DFT results

r²SCAN+U run on inverse spinel CuFe2O4 (space group Imma, no. 74) finished: phonon contribution to the Helmholtz free energy (T = 50 K) = 65 meV per atom, phonon contribution to the Helmholtz free energy (T = 100 K) = 64 meV per atom, phonon contribution to the Helmholtz free energy (T = 200 K) = 56 meV per atom, phonon contribution to the Helmholtz free energy (T = 298 K) = 40 meV per atom, phonon contribution to the Helmholtz free energy (T = 600 K) = -44 meV per atom, phonon contribution to the Helmholtz free energy (T = 1000 K) = -211 meV per atom
DFT-r2SCAN run on hexagonal La(OH)3 finished: phonon contribution to the Helmholtz free energy (T = 50 K) = 155 meV per atom, phonon contribution to the Helmholtz free energy (T = 100 K) = 154 meV per atom, phonon contribution to the Helmholtz free energy (T = 200 K) = 146 meV per atom, phonon contribution to the Helmholtz free energy (T = 298 K) = 131 meV per atom, phonon contribution to the Helmholtz free energy (T = 600 K) = 55 meV per atom, phonon contribution to the Helmholtz free energy (T = 1000 K) = -95 meV per atom
DFT-r2SCAN run on ordered Cd0.75Zn0.25S (space group P-43m, no. 215) finished: phonon contribution to the Helmholtz free energy (T = 50 K) = 33 meV per atom, phonon contribution to the Helmholtz free energy (T = 100 K) = 28 meV per atom, phonon contribution to the Helmholtz free energy (T = 200 K) = 7 meV per atom, phonon contribution to the Helmholtz free energy (T = 298 K) = -24 meV per atom, phonon contribution to the Helmholtz free energy (T = 600 K) = -161 meV per atom, phonon contribution to the Helmholtz free energy (T = 1000 K) = -402 meV per atom
r²SCAN+rVV10 run on La3MnS6 (space group Cmc21) finished: phonon contribution to the Helmholtz free energy (T = 50 K) = 32 meV per atom, phonon contribution to the Helmholtz free energy (T = 100 K) = 27 meV per atom, phonon contribution to the Helmholtz free energy (T = 200 K) = 8 meV per atom, phonon contribution to the Helmholtz free energy (T = 298 K) = -22 meV per atom, phonon contribution to the Helmholtz free energy (T = 600 K) = -157 meV per atom, phonon contribution to the Helmholtz free energy (T = 1000 K) = -396 meV per atom